According to r2SCAN molecular dynamics, the recoil ejection of OH from the surface of Si0.5Ge0.5(100)-(2×1) with one H on each dimer atom, then O added at 19.6 per nm² (single trajectory, recoil energy 7.25 eV, whole OH group kicked along the outward surface normal, 1 O–Si bond to the surface, group's O atom 1.43 Å below the topmost atom, 1.22 nm² cell, 0 K) has a normal kinetic energy of OH at 6.19 fs of 5.49 eV, a normal kinetic energy of OH at 13.62 fs of 3.23 eV, a normal kinetic energy of OH at 22.49 fs of 1.74 eV, a normal kinetic energy of OH at 35.99 fs of 1.00 eV, a normal kinetic energy of OH at 51.88 fs of 0.63 eV and a normal kinetic energy of OH at 72.88 fs of 0.46 eV.